First-principles data

MnNiN2 in I-42d by MACE-MPA-0 (machine-learned potential) → cell volume per atom 10 Å3/atom
ScCo4Al8 in I4/mmm, neutral Sc-on-Co antisite, 26-atom cell by PBEsol (remark: doubtful: it relaxed to a cell whose proportions differ from the given one's by over 8%) → DOS within ~0.4 eV of E_F 0.563 states/eV per atom
triclinic Al2As2GaIn3Sb4 in P1 by HSE06 → median photon energy of the optical transitions 3.873 eV
CoPt in P-3m1, (10-10) surface, 9.2 Å film by PBEsol (remark: doubtful: the cells may differ in a second way, such as a distortion that only some of them made, so their differences needn't come from the stated change) → average nearest-neighbour interatomic distance 2.470 Å, slab thickness between the outermost nuclei 7.252 Å, shortest interatomic distance 2.356 Å
monoclinic ClH2O2Tb(010) surface in P21/m, 5.4 Å slab by HSE03 (remark: not the ground state) → maximum spin magnetic moment on a single atom 5.888 Bohr magnetons
orthorhombic Co2Fe3NiPt4(110) surface in Pmm2, 4.3 Å slab by HSE06 → DOS within ~0.2 eV of E_F 0.275 states/eV per atom, electron spin polarization in an energy window around E_F 9.40 %, maximum spin magnetic moment on a single atom 3.515 Bohr magnetons
hexagonal tungsten carbide, Nb replacing W, sublattice concentration 1/18 by HSE06 → energy of substitution 0.0 eV
Y3CuSiS7 in P63, Br substituting for S (site 2 of 3), 1 in 14 by PBEsol → computed max. energy gap near E_F 1.694 eV, computed HOMO-LUMO energy gap ΔE_HL 0.000 eV